Calculated properties

With r²SCAN with HSE06 band edges, we obtain for lithium at the zinc position in monoclinic ZnNaPO₄ (P2₁/c) (remark: further charges may be stable) a zero phonon line (electron capture at charge 0) of 3.90 eV, a relaxation energy (electron capture at charge 0) of 1.42 eV, a mean phonon energy (electron capture at charge 0) of 82 meV, a lower bound on the Huang Rhys factor (electron capture at charge 0) of 17.3, a classical barrier to nonradiative capture (electron capture at charge 0) of 1.08 eV and an emission peak if radiative (electron capture at charge 0) of 2.48 eV.
With DFT-HSE06, we obtain for fluorine at the selenium position in gamma-InSe (3a site at (0, 0, 0.28)) a zero phonon line (hole capture at charge 0) of 0.92 eV, a relaxation energy (hole capture at charge 0) of 0.65 eV, a mean phonon energy (hole capture at charge 0) of 15 meV, a lower bound on the Huang Rhys factor (hole capture at charge 0) of 42.5 and a classical barrier to nonradiative capture (hole capture at charge 0) of 0.03 eV.